DFT results

crystal & space group & case & theory & remark & result & experiment \\
\hline
Ga$_{3}$AsP$_{2}$(100) surface & Cmc2$_{1}$ & film thickness 17.5 Å & DFT-PBEsol & - & electron affinity 3.93 eV & - \\
Cu2Sb-type MnAlGe & P4/nmm & (100) surface, 7.7 Å film & DFT-PBE & - & net moment 0.77 μB per atom & - \\
Ge$_{2}$BiSbTe$_{5}$(010) surface & Cm & film thickness 9.1 Å & WC & - & ionization potential 4.52 eV & - \\
GaIn$_{2}$PAs$_{2}$ & P3m1 & neutral antisite Ga on the In sublattice ($\mathrm{Ga_{In}}$) (next to 4 As), supercell size: 24 atoms, reference: pure elements & DFT (LDA) & doubtful: it includes the strain energy of another functional's geometry & defect formation energy 0.04 eV & - \\
rutile germania & - & Ge-site Al ($\mathrm{Al_{Ge}}$), 1/8 substitution & DFT (LDA) & - & lattice constant a 4.382 Å; lattice constant c 2.862 Å; mean distance from the doped site to its 6 nearest neighbours 1.881 Å; change in volume per atom -0.245 % & - \\
ordered Cd$_{0.5}$Zn$_{0.5}$Te(11-20) surface & R3m & film thickness 9.0 Å & PBEsol+D3(BJ) & - & ionization potential 5.33 eV & - \\
ScInO3 & R32 & - & DFT-PBEsol & - & energy of formation -2.59 eV per atom & - \\
cadmium pyroantimonate & Fd-3m & - & DFT-HSE06 & - & computed widest gap near the Fermi level 1.984 eV; computed gap between filled and empty levels 1.984 eV & - \\
zinc-blende indium nitride & - & - & DFT (LDA) & - & energy of formation -0.20 eV per atom & InN (wurtzite, P63mc): formation enthalpy = -4.6 kcal/mol (298 K) \\
TiZr$_{2}$HfSi$_{4}$ & Pm & neutral Hf vacancy ($\mathrm{V_{Hf}}$), supercell size: 32 atoms, reference: pure elements & SevenNet-0 (machine-learned potential) & - & defect formation energy 3.00 eV & - \\
ordered Zr$_{0.25}$Ti$_{0.75}$O$_{2}$ & P2 & - & HSEsol & - & computed widest gap near the Fermi level 4.330 eV; computed gap between filled and empty levels 4.330 eV & - \\
orthorhombic barium chloride(010) surface & Pnma & film thickness 9.3 Å & PET-OMat-S+D3(BJ) (machine-learned potential) & - & surface energy 0.38 J/m² & - \\
Hf3TiN4 & P-1 & under +1.5% of biaxial strain in the (010) plane ({110} on the underlying cubic axes) & DFT-PBE & - & lattice constant a 3.144 Å; lattice constant b 5.554 Å; lattice constant c 5.588 Å & - \\
ordered W$_{0.5}$Mo$_{0.5}$Al$_{5}$ & P312 & neutral Al vacancy ($\mathrm{V_{Al}}$) (site 5 of 5), supercell size: 36 atoms, reference: pure elements & DFT-PBE & - & defect formation energy 1.90 eV & - \\
HfTiO4 & Pmc21 & neutral Hf interstitial, 24-atom cell & DFT-PBEsol & - & net spin moment of the cell 0.000 μB; largest spin moment on one atom 0.091 μB & - \\
Ga$_{3}$PdLa(100) surface & I-4m2 & film thickness 4.2 Å & DFT-PBE & - & density of states within about 0.2 eV of the Fermi level 0.522 states/eV per atom & - \\
SnTi$_{2}$ZrTe$_{8}$ & P2/m & - & PBE+D3(BJ) & without LO-TO splitting & top optical phonon 237 cm⁻¹ & - \\
BiSb$_{3}$Se$_{2}$Te$_{4}$ & Pm & two-dimensional crystal, 1-layer slab & PBE+D3(BJ) & - & ionization potential 4.98 eV & - \\
Al$_{3}$As$_{2}$Sb(010) surface & Imm2 & film thickness 18.6 Å & revTPSS & - & ionization potential 4.90 eV & - \\
ordered Sn$_{0.125}$Si$_{0.375}$Ge$_{0.5}$ & Amm2 & Ge-site C ($\mathrm{C_{Ge}}$) (next to 2 Si and 2 Sn), 1/16 substitution & DFT-PBE & doubtful & substitution energy 0.97 eV & - \\
copper chromium diselenide(11-20) surface & R3m & film thickness 3.6 Å & DFT-r2SCAN & doubtful: it includes the strain energy of another functional's geometry & surface energy 0.47 J/m² & - \\
PdSeS & P2$_{1}$/c & Se-site I ($\mathrm{I_{Se}}$), 1/8 substitution & DFT-PBEsol & - & lattice constant a 5.546 Å; lattice constant b 5.679 Å; lattice constant c 7.984 Å; mean distance from the doped site to its 3 nearest neighbours 2.764 Å; change in volume per atom 5.093 % & - \\
4Hb-tantalum diselenide & - & two-dimensional crystal, number of layers: 2 & r2SCAN+D3(BJ) & - & density of states within about 0.2 eV of the Fermi level 0.643 states/eV per atom & - \\
L10 FeNi(110) surface & P4/mmm & film thickness 8.7 Å & MEAM (force field) & - & surface energy 2.09 J/m² & - \\
C11b molybdenum disilicide(110) surface & - & film thickness 13.5 Å & DFT-PBEsol & - & surface energy 2.44 J/m² & - \\
CdMnCl4 & - & sheet & DFT-PBEsol & - & lattice constant a 3.719 Å; lattice constant b 6.477 Å; mean distance to the nearest neighbour 2.536 Å; height between the outermost atoms 2.845 Å; mean distance from Cl to its 3 nearest neighbours 2.572 Å & - \\
SnGe$_{2}$O$_{6}$(001) surface & C2/c & film thickness 5.3 Å & PBE+D3(BJ) & - & ionization potential 6.97 eV & - \\
bcc tantalum(001) surface & - & film thickness 21.3 Å & DFT-PBEsol & - & surface energy 2.73 J/m² & Ta (bcc, Im-3m): mean surface energy = 2.9 J/m² (best value, extrapolated to 0 K) \\
thortveitite (scandium disilicate) & C2/m & Si-site Sb ($\mathrm{Sb_{Si}}$), 1/6 substitution & DFT-PBE & - & net spin moment of the cell 1 μB; largest spin moment on one atom 0.172 μB & - \\
TiSn3S4TeSe3 & R3m & - & DFT-r2SCAN & doubtful: it includes the strain energy of another functional's geometry & energy of formation -0.59 eV per atom & - \\
antimony sulfide & R-3m & two-dimensional crystal, number of layers: 3 & HSEsol & - & ionization potential 5.84 eV & - \\
delafossite CuInO2 & R-3m & (10-10) surface, 3.9 Å film & DFT-PBE & - & surface energy 1.14 J/m² & - \\